Simulation summary

cubic HfMo2 (No. 227), (001) single crystal, in-plane transport perpendicular to [110], fully diffuse surface scattering (p = 0); r2SCAN + a Boltzmann size-effect model (remark: not checked against measurements; its bulk resistivity comes from a calculation that missed its lab check); thin-film resistivity at 295 K and 5 nm thickness 22.9 μΩ·cm; thin-film resistivity at 295 K and 10 nm thickness 17.9 μΩ·cm; thin-film resistivity at 295 K and 20 nm thickness 14.9 μΩ·cm
orthorhombic WB, (101)-oriented single crystal, current direction [10-1], completely diffuse boundary scattering at the surfaces; r2SCAN + a Boltzmann size-effect model (remark: not checked against measurements; its bulk resistivity comes from a calculation that missed its lab check); thin-film resistivity at 295 K and 5 nm thickness 19.8 μΩ·cm; thin-film resistivity at 295 K and 10 nm thickness 16.7 μΩ·cm; thin-film resistivity at 295 K and 20 nm thickness 15.2 μΩ·cm
L10 TiGa (P4/mmm), averaged over orientations, single crystal with fully diffuse surfaces; r2SCAN + a Boltzmann size-effect model (remark: not checked against measurements; its bulk resistivity comes from a calculation that missed its lab check); thin-film resistivity at 295 K and 5 nm thickness 27.2 μΩ·cm; thin-film resistivity at 295 K and 10 nm thickness 21.6 μΩ·cm; thin-film resistivity at 295 K and 20 nm thickness 18.8 μΩ·cm; thin-film resistivity at 295 K and 50 nm thickness 17.1 μΩ·cm
CrB-type ZrAl (No. 63), (100) single crystal, in-plane transport perpendicular to [001], fully diffuse surface scattering (p = 0); r2SCAN + a Boltzmann size-effect model (remark: not checked against measurements; its bulk resistivity comes from a calculation that missed its lab check); thin-film resistivity at 295 K and 5 nm thickness 78.7 μΩ·cm; thin-film resistivity at 295 K and 10 nm thickness 63.9 μΩ·cm; thin-film resistivity at 295 K and 20 nm thickness 56.5 μΩ·cm
MnP-type PdSi (No. 62), (100)-oriented single crystal, current direction [010], completely diffuse boundary scattering at the surfaces; r2SCAN + a Boltzmann size-effect model (remark: not checked against measurements; its bulk resistivity comes from a calculation that missed its lab check); thin-film resistivity at 295 K and 5 nm thickness 34.4 μΩ·cm; thin-film resistivity at 295 K and 10 nm thickness 25.7 μΩ·cm; thin-film resistivity at 295 K and 20 nm thickness 21.1 μΩ·cm
hexagonal LiPt (No. 187), orientation-averaged, single crystal, diffuse surface scattering (p = 0); r2SCAN + spin-orbit coupling + a Boltzmann size-effect model (remark: not checked against measurements; its bulk resistivity comes from a calculation that missed its lab check); thin-film resistivity at 295 K and 5 nm thickness 25.1 μΩ·cm; thin-film resistivity at 295 K and 10 nm thickness 16.9 μΩ·cm; thin-film resistivity at 295 K and 20 nm thickness 12.5 μΩ·cm; thin-film resistivity at 295 K and 50 nm thickness 9.55 μΩ·cm
D022 TaPd3, (001) single crystal, in-plane transport perpendicular to [100], fully diffuse surface scattering (p = 0); r2SCAN + a Boltzmann size-effect model (remark: not checked against measurements; its bulk resistivity comes from a calculation that missed its lab check); thin-film resistivity at 295 K and 5 nm thickness 20.2 μΩ·cm; thin-film resistivity at 295 K and 10 nm thickness 15.1 μΩ·cm; thin-film resistivity at 295 K and 20 nm thickness 12.1 μΩ·cm
D022 Al3Ta, (110)-oriented D0_22 single crystal, current in the (110) plane at 90° to [1-11], completely diffuse boundary scattering at the surfaces; r2SCAN + a Boltzmann size-effect model (remark: not checked against measurements; its bulk resistivity comes from a calculation that missed its lab check); thin-film resistivity at 295 K and 5 nm thickness 77.5 μΩ·cm; thin-film resistivity at 295 K and 10 nm thickness 53.8 μΩ·cm; thin-film resistivity at 295 K and 20 nm thickness 39.9 μΩ·cm
cubic YMgCu4 (No. 216), orientation-averaged, single crystal, diffuse surface scattering (p = 0); r2SCAN + spin-orbit coupling + a Boltzmann size-effect model (remark: not checked against measurements; its bulk resistivity comes from a calculation that missed its lab check); thin-film resistivity at 295 K and 5 nm thickness 26.4 μΩ·cm; thin-film resistivity at 295 K and 10 nm thickness 19.9 μΩ·cm; thin-film resistivity at 295 K and 20 nm thickness 16.5 μΩ·cm; thin-film resistivity at 295 K and 50 nm thickness 14.5 μΩ·cm
Ni5Ga3 (Cmmm), (001) top surface, current in that plane and perpendicular to [110], single crystal with fully diffuse surfaces, with the a axis shorter than b; r2SCAN + a Boltzmann size-effect model (remark: not checked against measurements; its bulk resistivity comes from a calculation that missed its lab check); thin-film resistivity at 295 K and 5 nm thickness 26.9 μΩ·cm; thin-film resistivity at 295 K and 10 nm thickness 20.3 μΩ·cm; thin-film resistivity at 295 K and 20 nm thickness 16.8 μΩ·cm
YAu2Si2 (I4/mmm), (110) top surface, current along [1-11], single crystal with fully diffuse surfaces; r2SCAN + a Boltzmann size-effect model (remark: not checked against measurements; its bulk resistivity comes from a calculation that missed its lab check); thin-film resistivity at 295 K and 5 nm thickness 32.1 μΩ·cm; thin-film resistivity at 295 K and 10 nm thickness 25.1 μΩ·cm; thin-film resistivity at 295 K and 20 nm thickness 21.4 μΩ·cm
β-ZrSi, orientation-averaged, single crystal, diffuse surface scattering (p = 0); PBEsol + a Boltzmann size-effect model (remark: not checked against measurements; its bulk resistivity comes from a calculation that missed its lab check); thin-film resistivity at 295 K and 5 nm thickness 33.1 μΩ·cm; thin-film resistivity at 295 K and 10 nm thickness 23.2 μΩ·cm; thin-film resistivity at 295 K and 20 nm thickness 17.6 μΩ·cm; thin-film resistivity at 295 K and 50 nm thickness 14.0 μΩ·cm
Ta3B2 (P4/mbm), averaged over orientations, single crystal with fully diffuse surfaces; RPBE + a Boltzmann size-effect model (remark: not checked against measurements; its bulk resistivity comes from a calculation that missed its lab check); thin-film resistivity at 295 K and 5 nm thickness 25.2 μΩ·cm; thin-film resistivity at 295 K and 10 nm thickness 18.1 μΩ·cm; thin-film resistivity at 295 K and 20 nm thickness 14.2 μΩ·cm; thin-film resistivity at 295 K and 50 nm thickness 11.8 μΩ·cm
TaPd2 (Immm), (100) top surface, current in that plane and perpendicular to [010], single crystal with fully diffuse surfaces; r2SCAN + a Boltzmann size-effect model (remark: not checked against measurements; its bulk resistivity comes from a calculation that missed its lab check); thin-film resistivity at 295 K and 5 nm thickness 44.7 μΩ·cm; thin-film resistivity at 295 K and 10 nm thickness 38.3 μΩ·cm; thin-film resistivity at 295 K and 20 nm thickness 34.4 μΩ·cm
C15 CuBe2, (111) single crystal, in-plane transport perpendicular to [10-1], fully diffuse surface scattering (p = 0); r2SCAN + a Boltzmann size-effect model (remark: not checked against measurements; its bulk resistivity comes from a calculation that missed its lab check); thin-film resistivity at 295 K and 5 nm thickness 13.8 μΩ·cm; thin-film resistivity at 295 K and 10 nm thickness 9.78 μΩ·cm; thin-film resistivity at 295 K and 20 nm thickness 7.43 μΩ·cm
tetragonal SrAg2Ge2 (No. 139), (100)-oriented single crystal, current direction [010], completely diffuse boundary scattering at the surfaces; r2SCAN + a Boltzmann size-effect model (remark: not checked against measurements; its bulk resistivity comes from a calculation that missed its lab check); thin-film resistivity at 295 K and 5 nm thickness 31.2 μΩ·cm; thin-film resistivity at 295 K and 10 nm thickness 23.5 μΩ·cm; thin-film resistivity at 295 K and 20 nm thickness 19.3 μΩ·cm